First-principles data

Within PET-MAD-S 1.6 (machine-learned potential), the neutral H interstitial (H_{i}) in ordered Hf0.5Zr0.5N (space group P-6m2) (36-atom cell, from the pure elements) is found to have a formation enthalpy of 0.57 eV.